At the optB88-vdW level, ordered SnS0.5Se1.5 (No. 187) (fixed W2SSe3 cell) shows a N(E) within ~0.4 eV of E_F of 0.515 states/eV per atom.
At the GGA-PBE level, Sn2AuPt (No. 164) shows a volumetric mass density of 11.77 g/cm3, an average nearest-neighbor distance of 2.784 Å, a lattice parameter along the a axis of 4.293 Å, a lattice constant c of 5.567 Å and an average distance from the Au site to its 8 nearest neighbors of 2.874 Å.
According to GGA-PBEsol, TiWN2 (No. 156) has a DOS at the Fermi level of 0.562 states/eV per atom.
According to r²SCAN, MgCdO2 (R-3m) has a volumetric mass density of 6.248 g/cm3, an average nearest-neighbor distance of 2.192 Å, a lattice parameter along the a axis of 3.140 Å, a lattice constant c of 15.75 Å and an average distance from the Cd site to its 6 nearest neighbors of 2.344 Å.